Simulation summary

Crystal  System  Functional  Remark  TS imaginary frequency (lower bound) [cm^-1]
fluorinated wurtzite ZnO(10-10), with 11.9 F per nm²  etch step HF(g) → F (on 3 Zn) + H (on 1 O), with the surface's O-Zn parted (HF splitting its H-F bond, starting over Zn and O), 1.34 nm² cell  r²SCAN+rVV10  the saddle covers only a later part of the step; the surface is metastable, as it has a lower form; so low a frequency is only rough  57
amorphous SiO2 with 4.1 F per nm²  etch step (*O)3SiF + ClF3(g) → (*O)2SiF2 + *OClF2 (ClF3 breaking the Si-O back bond), at the Si that starts bonded to F at 1.56, O at 1.61, O at 1.62 and O at 1.64 Å, whose 1.64 Å bond breaks, 1.45 nm² cell  r²SCAN+rVV10  one patch of a glass that a learned potential made; one site of one small amorphous model; the surface is metastable, as it has a lower form; so low a frequency is only rough  62
otherwise hydrogen-terminated Si(001)-2×1 surface  reaction GeH3SiH3(g) → GeH2SiH3* + H* (dissociative adsorption) at the two atoms of one dimer (bare Si and bare Si), 2.36 nm² cell  r²SCAN+rVV10  so low a frequency is only rough  126